[MACE-MPA-0 (machine-learned potential)] GaAl2N3 [Cm], neutral Va_N (site 3 of 6), 36-atom cell, from the pure elements: E_f = 5.60 eV
[PET-OMAD-S (machine-learned potential)] β-AgMgSb [P4/nmm], neutral Ag-on-Sb antisite, 24-atom cell, from the pure elements: E_f = 0.60 eV
[r2SCAN] LiPtAl2 [Fm-3m], neutral Al_Pt, 32-atom cell, from the pure elements (remark: doubtful): E_f = 3.55 eV
[LDA] Ga4Al4P7As [P3m1], neutral P vacancy (site 3 of 7), 48-atom cell, from the pure elements (remark: doubtful: it includes the strain energy of another functional's geometry): E_f = 3.56 eV
[PBE+D3(BJ)] antimony selenide (Sb2Se3) [Pnma], neutral Va_Se (3-fold site), 40-atom cell, Se-rich: E_f = 1.68 eV
[PBEsol] rock-salt gadolinium monosulfide, neutral S_i, 32-atom cell, Gd-rich (remark: not the ground state): E_f = 6.15 eV
[PBE+D3(BJ)] W2MoVS8 [Pmm2], neutral S_W (site 1 of 2), 24-atom cell, from the pure elements: E_f = 5.70 eV
[PBE] C15 HfW2 [Fd-3m], neutral Hf vacancy, 24-atom cell, W-rich: E_f = 5.85 eV
[r2SCAN] ZrSiO [P4/nmm], neutral Va_Zr, 24-atom cell, from the pure elements: E_f = 3.15 eV
[r2SCAN] PtPd2NiSi4 [Pm], neutral Va_Pt (site 1 of 2), 32-atom cell, from the pure elements (remark: doubtful: it includes the strain energy of another functional's geometry): E_f = 2.43 eV
[PBE+D3] AlPS2Se2 [P-4], neutral P vacancy, 24-atom cell, from the pure elements (remark: doubtful: it includes the strain energy of another functional's geometry): E_f = 3.88 eV
[SevenNet-0 (machine-learned potential)] SrMn2As2 [P-3m1], neutral As_Mn, under -1.6% of biaxial strain in the (0001) plane (on the ordered crystal's own axes), 30-atom cell, from the pure elements: E_f = 0.37 eV
[PBE] Si6GeC5 [P31m], neutral C_Si (site 1 of 3), 36-atom cell, from the pure elements: E_f = 3.73 eV
[PW91] InAlPAs [Pmm2], neutral As_P, 32-atom cell, from the pure elements (remark: doubtful: it includes the strain energy of another functional's geometry): E_f = 0.12 eV
[PBE] L10 PtPd, neutral Va_Pt, under -0.75% of biaxial strain in the (001) plane, 32-atom cell, Pt-rich: E_f = 1.27 eV
[r2SCAN+D4] Au2ZnSiO4 [P-3m1], neutral O vacancy (3-fold site), 32-atom cell, from the pure elements (remark: doubtful: it includes the strain energy of another functional's geometry): E_f = 6.83 eV
[PBEsol] Ti4BNS2 [P-3m1], neutral Va_Ti (6-fold site), 32-atom cell, from the pure elements: E_f = 5.61 eV
[PBEsol] Co2ZrSi2 [I4/mmm], neutral Va_Si, 25-atom cell, from the pure elements: E_f = 3.89 eV
[MACE-MPA-0 (machine-learned potential)] NaAlSi [Cmme], neutral Va_Si, under -1% of biaxial strain in the (110) plane, 24-atom cell, from the pure elements (remark: doubtful): E_f = 1.01 eV
[PBE] W3MoSe7Te [Cm], neutral Va_Se (site 3 of 7), 24-atom cell, from the pure elements (remark: doubtful: it includes the strain energy of another functional's geometry): E_f = 3.25 eV
[PBEsol] hafnium titanate (HfTiO4) [P21], neutral Va_Ti, 24-atom cell, from the pure elements: E_f = 14.84 eV
[PBEsol] LaBN2 [P-1], neutral B_i, 24-atom cell, from the pure elements: E_f = 3.47 eV
[PBE+D3(BJ)] SrCu2Sb2 [P4/nmm], neutral Cu_Sb (4-fold site), 30-atom cell, from the pure elements (remark: doubtful: it includes the strain energy of another functional's geometry): E_f = 0.49 eV
[PBE] LiSrN [P42/mmc], neutral N vacancy, 24-atom cell, from the pure elements: E_f = 2.18 eV
[PBE] B2 ruthenium aluminide, neutral N_i, 32-atom cell, Ru-rich: E_f = 0.72 eV
[SevenNet-0 (machine-learned potential)] TiSb2 [I4/mcm], neutral Ti vacancy, 24-atom cell, Ti-rich: E_f = 1.68 eV
[PET-OMat-S (machine-learned potential)] In3Al5Sb8 [Pm], neutral Va_In (site 3 of 3), 32-atom cell, from the pure elements: E_f = 2.05 eV
[r2SCAN+D3(BJ)-ATM] MoSSe [Pnma], neutral Se-on-S antisite, 24-atom cell, from the pure elements (remark: doubtful: it includes the strain energy of another functional's geometry): E_f = 0.49 eV
[r2SCAN+D3(BJ)] Bi3SbSe2Te4 [Cm], neutral Va_Se (site 2 of 2), 30-atom cell, from the pure elements: E_f = 1.94 eV
[PBEsol] Sr2HfSnO6 [I4/m], neutral Sr vacancy, 30-atom cell, from the pure elements: E_f = 9.26 eV
[PET-OMat-S (machine-learned potential)] RuIn2 [Fddd], neutral Va_In, 24-atom cell, In-rich: E_f = 0.51 eV
[SevenNet-0 (machine-learned potential)] In2Al5P7 [Cm], neutral In vacancy (site 1 of 2), 42-atom cell, from the pure elements: E_f = 2.25 eV